Computed values

transition-state theory on r2SCAN+rVV10 predicts that the reaction Ru(chd)(CO)3 → RuC8H7O2* + H* + CO* (in which further bonds part too; Ru(chd)(CO)3 = tricarbonyl(1,3-cyclohexadiene)ruthenium) on bare (111) face of copper (0.88 nm² cell, gas at 10 Pa) (remark: this method missed its lab check on sticking probabilities; a lower, reacted state exists; other bonds change too; with estimated vibrations) has a common logarithm of the rate coefficient for the reverse process (per second) at 250 °C of -1.5.
r2SCAN+rVV10 predicts that HNMe2 adsorbed on bare Ge(100), with buckled dimers (p(2×2)) (coverage 0.78 per nm², intact) has a Bader net charge on the adsorbed molecule or its fragments of 0.13 e and an adsorbate-induced shift of the vacuum level of -0.85 eV.
HISS gives the P–vacancy complex (PSi–VO) in alpha-quartz O₂Si (space group P3₂21) (net spin 0 μB at charge +3 and 1 μB at charge +2, in a metastable form at charge +2) (remark: it has rearranged away from the named sites; the pair isn't bound at some charges; an unsure charge correction; this method missed its lab check) a triple donor level (3+/2+) above Ev of 3.91 eV and a triple donor level (3+/2+) below Ec of 5.06 eV.
CCSD(T)//ωB97X-D3(BJ) predicts that the gas-phase electron-impact dissociative ionization e + CF₃CH₂CH₃ → CF₃⁺ + C₂H₅ + 2e (parent molecule: 1,1,1-trifluoropropane) has a thermochemical threshold at 0 K of 13.38 eV.
r2SCAN+rVV10 gives a vacuum-separated Hf₀.₅Zr₀.₅O₂ (101) slab containing 6 cation planes and constructed from the tetragonal structure (space group P42/nmc) (indexed on a 3.6 × 3.6 × 5.2 Å cell, Hf and Zr in alternate planes, bare, doped with 1 La for Hf and 1 interstitial H per 45 Å² cell, dopants in the outermost cation layer) (remark: not checked against measurements) an avg. effective CN of La of 6.9, an average nearest-neighbor bond length of La of 2.461 Å, an average Bader charge of La of 2.19 e, a shortest La–H distance of 3.75 Å and an avg. bond-vector change (far from dopants) of 0.01 Å.
transition-state theory on HSE06-D3(BJ)//r2SCAN+rVV10 predicts that tricarbonyl(trimethylenemethane)ruthenium adsorbed on amorphous Si₃N₄ surface with 4.3 NH₂ nm⁻² and 4.3 NH nm⁻² (1.16 nm² cell, gas at 10 Pa) (remark: not checked against measurements; one patch of a glass that a learned potential made; the slab has a lower form) has a log10 of the equilibrium fractional coverage by the intact molecule at 250 °C, ignoring reactions of -6.6.
BEEF-vdW on rescaled rev-vdW-DF2 geometries predicts that the I_Si defect 5.0 Å beneath the Ni/Si-terminated (010) surface of NiSi (axes b < a < c) (remark: the same calculation in rev-vdW-DF2 missed its lab check on pure metals) has an E_sub (I from HI(g) − ½H₂(g), Si to Si(s)) of 3.67 eV.
r2SCAN ΔSCF on r2SCAN+rVV10 geometries gives a C atom (bonded to H, 2 C and Ru; one of 4 alike) of intact adsorbed tricarbonyl(1,3-cyclohexadiene)ruthenium on bare Ru(0001) (coverage 0.99 per nm²) (remark: not checked against measurements; at best metastable, as a reacted form is lower; a charge-transfer final state, so the main line may lie higher) a core-level C 1s binding-energy shift (relative to C bonded to H, 2 C and Ru in gaseous Ru(chd)(CO)3, 1.43, 1.51 and 2.22 Å from its heavy neighbours, after adding the adsorbate-free surface's work function) of -1.16 eV and a final-state (screening) part of the C 1s shift (relative to C bonded to H, 2 C and Ru in gaseous Ru(chd)(CO)3, 1.43, 1.51 and 2.22 Å from its heavy neighbours, after adding the adsorbate-free surface's work function) of -2.02 eV.
r2SCAN meta-GGA gives Co_Si at the extrinsic Frank partial in Si (space group Fd3̄m) (Burgers vector 1/3⟨111⟩, line along ⟨110⟩, fault plane (111), core structure: 5/7 ring, with every atom fourfold, one defect per 15.4 Å of line) (remark: not checked against measurements) a +1/0 charge-state transition energy at the dislocation core, referenced to the bulk valence band edge of 0.27 eV, a 0/-1 charge-state transition energy at the dislocation core, referenced to the bulk valence band edge of 0.37 eV, a charge transition level ε(+1/0) in the bulk, relative to the VBM of 0.19 eV and a charge transition level ε(0/-1) in the bulk, relative to the VBM of 0.49 eV.
rev-vdW-DF2//r2SCAN+rVV10 gives a full inhibitor layer of pentanenitrile (bound by BuCN + H* → C5H10N*) on OH-terminated amorphous Al₂O₃ (7.2 OH nm⁻²) (1.11 nm² cell, 4.5 molecules per nm²) (remark: r2SCAN+rVV10 missed its lab check on layers' densities and losses; one patch of a glass that a learned potential made; sensitive to the site; the slab has a lower form; this layer may not form) an average reaction energy per molecule of -1.03 eV and an adsorption reaction energy of the weakest-bound molecule in the layer (negative = exothermic) of -0.69 eV.
HSE06 hybrid DFT predicts that Se on O's site in monoclinic HfO2 (space group P21/c) (on the O site with 4 Hf neighbours at a mean 2.20 Å, net spin 0 μB at charge +4 and 1 μB at charge +3, in a metastable form at charge +3) (remark: it has rearranged away from the named sites; one charge is never the lowest (negative U); the host also self-traps holes; such barriers missed their lab check, and real ones can be far lower) has a classical hole trapping barrier from configuration-coordinate potential energy curves, defect charge +3 before capture of 0.04 eV and a Marcus barrier height for hole trapping at the defect with charge +3 of 0.04 eV.
scalar-relativistic PBE0 gives an isolated pair of neutral Hf and Ta atoms (lowest electronic state found, head-on collision, by centre-of-mass energy) (remark: not checked against measurements) a r_min at 300 eV of 0.969 Å, a r_min at 1000 eV of 0.749 Å and a r_min at 3000 eV of 0.572 Å.